Ti₂Al (P6₃/mmc) by LAK → enthalpy of formation -0.35 eV per atom
PbS2 (Pbcn) by GAM (remark: doubtful: it includes the strain energy of another functional's geometry) → enthalpy of formation -0.20 eV per atom
LiTiRhPb (F4̄3m) by GGA-PBEsol → enthalpy of formation -0.44 eV per atom
Ni₃Co₂Cu (P3̄m1) by r²SCAN → enthalpy of formation 0.09 eV per atom
YZrFeAl3 (R3m) by r²SCAN → enthalpy of formation -0.44 eV per atom
CsSrH2F (P4/mmm) by PET-MAD-S 1.6+D3(BJ) (machine-learned potential) → enthalpy of formation -1.58 eV per atom
HfTiOS (P63mc) by r²SCAN → enthalpy of formation -1.89 eV per atom
HfZr₂Cu (P4/mmm) by HSE → enthalpy of formation -0.06 eV per atom
LiH3SO (C2/m) by RPA@r2SCAN → enthalpy of formation -0.86 eV per atom
AuRhIn2 (P4/mmm) by r²SCAN → enthalpy of formation -0.26 eV per atom
BaLaZn4 (P6/mmm) by PET-OMat-S (machine-learned potential) → enthalpy of formation -0.30 eV per atom
ordered BaGaTa₀.₅Nb₀.₅O₅ (P1̄) by GGA-PBEsol → enthalpy of formation -2.68 eV per atom